First-principles data

compound & space group & system & theory & remark & result \\
\hline
AgBr₆CuIr & R3, #146 & (0001) biaxial strain, ε = +2.4% & optPBE-vdW & doubtful: the smearing may have much effect on the result & total magnetic moment per atom 0.10 μ_B/atom \\
BiFe₂O₈Sb & Immm, #71 & - & mBEEF & doubtful: it includes the strain energy of another functional's geometry & formation energy from the elements -1.30 eV/atom \\